Simulation summary

Within GGA-PBE, ThIr2As2 (P4/nmm) is found to have a ΔE_f of -0.76 eV atom⁻¹.

GdBa2Cl7 (P2_1/c) was studied in r2SCAN+rVV10, where its volumetric mass density equals 4.07 g/cm3, its ΔE vs. competing phases equals -3 meV atom⁻¹ and its cohesive energy of the solid equals 4.70 eV atom⁻¹.

LBO (LiB3O5) (C222_1) was studied in r2SCAN meta-GGA, where its net magnetic moment μ equals 0.00 Bohr magnetons per atom.

Li3AgTe4F20 (I-4) was studied in r2SCAN+D4, where its net magnetic moment μ equals 0.00 Bohr magnetons per atom.

Within r2SCAN meta-GGA, InCuRhTi (F-43m) is found to have a ΔE_f of -0.43 eV atom⁻¹.

Mn2CoTlO6 (P-31m) was studied in r2SCAN meta-GGA, where its max. atomic moment equals 2.52 Bohr magnetons, its μ_0M_s equals 0.00 T and its magnetic energy difference ΔE = E_other − E_FM (lowest-energy other order) equals -14 meV per magnetic atom.

Within r2SCAN+U, MnSbO3F (Cc) is found to have a net magnetic moment μ of 0.00 Bohr magnetons per atom.

CoMnO(PO4) (C2/c) was studied in a study of an altermagnet's splitting in HSE06 (with r2SCAN's k-mesh correction) (remark: from a coarse k-mesh), where its mean AM spin splitting at the HSE06 level equals 0.075 eV.